DFT results

Calculations on an O atom (bonded to 1 Ga and 2 Zn; 3.78 Å from the defect) at an O vacancy (charge +2; the missing O was bonded to 2 Ga and 1 Zn; nearest metals Ga at 2.2 Å, Zn at 2.3 Å, Ga at 2.6 Å, Zn at 3.0 Å and Ga at 3.3 Å) in amorphous InGaZnO4 with a low mass density of 5.24 g cm⁻³ with HSE06 on r2SCAN geometries (remark: such values missed their lab check; a learned potential made the glass; the structure isn't a minimum in HSE06; includes a lasting rearrangement of the glass) yield a ¹⁷O QCC (C_Q) of 5.78 MHz.